First-principles data

When a neutral H vacancy (site 2 of 2) in KGeH3 in Pmn21 (40-atom cell, from the pure elements) is calculated with PET-OMat-S (machine-learned potential), the formation energy is 0.91 eV.
We ran DFT (r2SCAN) on CaMg2Cu2 in P-1, no. 2 and found that its bulk modulus is 46 GPa.
When In4SeS in Pm is calculated with HSEsol, the calculated band gap is 0.00 eV.
When Sc2Si2O7 in P21/c is calculated with M05-2X, the calculated band gap is 10.27 eV.
We ran DFT (r2SCAN) on CoPdHf3Si4 in Cm, no. 8 and found that its density of states within about 0.4 eV of the Fermi level is 0.444 states/eV per atom and its energy of mixing from Co2Hf3Si4 and Pd2Hf3Si4 in the C2/m structure is 20.61 meV/atom.
When LaPt4Zn2Al in R-3m, no. 166 is calculated with DFT (PBEsol) (remark: without LO-TO splitting), the highest zone-center phonon frequency is 365 cm-1.
We ran SevenNet-0 (machine-learned potential) on YPd2Si2 in I4/mmm, no. 139 and found that its formation energy is -0.96 eV/atom.
When the (11-20) surface plane of BaVF6 in R-3m, no. 166 (t_film = 11.1 Å) is calculated with HISS, the largest spin moment on one atom is 0.830 μB.